Computed values

The (11-20) surface of TlMnSbI6 (P312) (7.5 Å film) was studied in HISS, where its magnetic moment per atom equals 0.56 μ_B/atom.
Within TASK, a (110) film of Cs2LiFeCl6 (about 14 Å thick, with I for the outermost Cl) is found to have a magnetic moment per atom of 0.47 μ_B/atom.
Within PBEsol, angelellite (Fe4As2O11) (remark: not the ground state) is found to have a magnetic moment per atom of 1.05 μ_B/atom.
The (10-10) surface of TaCrGe (P-62m) (5.8 Å film) was studied in PBEsol, where its magnetic moment per atom equals 0.46 μ_B/atom.
Ti5TaCo4 (P4/mmm) was studied in r2SCAN, where its magnetic moment per atom equals 0.35 μ_B/atom.
Within WC, CrFe2Ni5 (I4/mmm, tetragonal) (remark: doubtful) is found to have a magnetic moment per atom of 0.65 μ_B/atom.
GdRu2B2 (Fddd, orthorhombic) was studied in HSEsol, where its magnetic moment per atom equals 1.40 μ_B/atom.
Within PBEsol, a (101) film of Pt3Ga (about 9 Å thick, with Ni for the outermost Pt) is found to have a magnetic moment per atom of 0.15 μ_B/atom.
Within PBEsol, a (11-20) film of SrLaZn2Si2 (about 8 Å thick (on the ordered crystal's own axes), with Ce for the outermost La) is found to have a magnetic moment per atom of 0.08 μ_B/atom.
VO2 (Cmcm, orthorhombic) was studied in HSEsol, where its magnetic moment per atom equals 0.33 μ_B/atom.
Within BEEF-vdW, Ru3Co2Rh3 (Pmm2, orthorhombic) is found to have a magnetic moment per atom of 0.39 μ_B/atom.
Within PBEsol+SOC, U2MoWB8 (Amm2, orthorhombic) (remark: doubtful) is found to have a magnetic moment per atom of 0.06 μ_B/atom.
A (11-20) film of IrCo2Ni (about 8 Å thick) was studied in PBEsol, where its magnetic moment per atom equals 1.17 μ_B/atom.
A (010) film of Ti5TaCo6 (about 12 Å thick ({110} on the underlying cubic axes), with Pt for the outermost Co) was studied in PBEsol (remark: doubtful), where its magnetic moment per atom equals 0.03 μ_B/atom.
A (0001) film of TaNb2Co9 (about 12 Å thick (on the ordered crystal's own axes)) was studied in HSE06, where its magnetic moment per atom equals 0.71 μ_B/atom.
Within r2SCAN, a (010)-oriented surface of WCo5Pt6 (Cmmm, orthorhombic) (17.0 Å film) is found to have a magnetic moment per atom of 0.86 μ_B/atom.
MnFe2B (I-4, tetragonal) was studied in HSE06, where its magnetic moment per atom equals 2.21 μ_B/atom.
Within r2SCAN, the (100) surface of Nb4CrN5 (I4/m) (6.9 Å film) is found to have a magnetic moment per atom of 0.35 μ_B/atom.
A (001)-oriented surface of MoCo2 (Cmcm, orthorhombic) (4.1 Å film) was studied in PBEsol, where its magnetic moment per atom equals 0.21 μ_B/atom.
Tl2MnGeCl6 (R-3, rhombohedral) was studied in r2SCAN (remark: not the ground state), where its magnetic moment per atom equals 0.50 μ_B/atom.
Lu5ScIrO12 (P1, triclinic) was studied in r²SCAN+D3(BJ), where its magnetic moment per atom equals 0.16 μ_B/atom.
The (11-20) surface of CoPdNi4 (P3m1) (3.8 Å film) was studied in PBEsol, where its magnetic moment per atom equals 0.89 μ_B/atom.
A (001)-oriented surface of Ba2NiN2 (I4/mmm, tetragonal) (18.9 Å film) was studied in PBEsol, where its magnetic moment per atom equals 0.39 μ_B/atom.
A (001)-oriented surface of TiVO4 (Pmma, orthorhombic) (9.4 Å film) was studied in r²SCAN+rVV10, where its magnetic moment per atom equals 0.17 μ_B/atom.
A (001)-oriented surface of FeZn2 (I41/amd, tetragonal) (21.8 Å film) was studied in PBEsol, where its magnetic moment per atom equals 0.70 μ_B/atom.
Within r2SCAN, Sc2MnCo2Al (C2/m, monoclinic) is found to have a magnetic moment per atom of 0.64 μ_B/atom.
Within r2SCAN, a (100)-oriented surface of RuIr2Co (I4/mmm, tetragonal) (3.7 Å film) is found to have a magnetic moment per atom of 0.92 μ_B/atom.
Within HSE06, CePdIn4 (Cmcm, orthorhombic) is found to have a magnetic moment per atom of 0.17 μ_B/atom.
Within PBEsol, SmCuSi (P63/mmc, hexagonal) is found to have a magnetic moment per atom of 1.81 μ_B/atom.
Within PBEsol, a (0001)-oriented surface of Co (P6/mmm, hexagonal) (6.4 Å film) is found to have a magnetic moment per atom of 1.69 μ_B/atom.
Within HSE06, FeCo2Pt5Ni2 (P2/m, monoclinic) is found to have a magnetic moment per atom of 1.16 μ_B/atom.
MgZn2CoF8 (P-1) was studied in r2SCAN, where its magnetic moment per atom equals 0.25 μ_B/atom.